Computed values

Formula & Symmetry & System & Method & Volume [Å^3/atom] \\
\hline
CoNiSb6 & C2/m & -2% biaxial strain in the (001) plane & GGA-PBE & 24 \\